DFT results

rev-vdW-DF2 gives Zr_Co in CoSi2(111) (Si-terminated, site depth 3.8 Å) (Zr does not stay on-site when relaxed) (remark: a host atom moved far off its site) a height of Zr above the clean surface's top atoms of -2.92 Å, a displacement of Zr from the lattice site of 0.86 Å, a distance from Zr to the nearest Si of 2.55 Å, a Bader charge of Zr of 1.23 e and a largest displacement of a host atom of 1.24 Å.